{"formula": "MoGa2SbO8", "sg": "Cmmm", "xc": "N12", "remark": "not the ground state", "magnetic moment [μ_B/atom]": 0.08}
{"formula": "BaRhBiO6", "sg": "No. 149", "xc": "r²SCAN", "magnetic moment [μ_B/atom]": 0.22}